Formula; Case; Method; Remark; Surface stress along the cell's 5.08 Å edge (positive if tensile) [N/m]; Surface stress perpendicular to the cell's 5.08 Å edge (positive if tensile) [N/m]; Magnitude of the shear surface stress along the cell's 5.08 Å edge [N/m]
c-ZrO2 (110) slab in vacuum (Fm-3m, 3 cation layers); adsorbates: none, symmetry: constrained; r²SCAN+rVV10; "not checked against measurements; keeps its phase only while its symmetry is held"; -1.22; 6.59; 0.01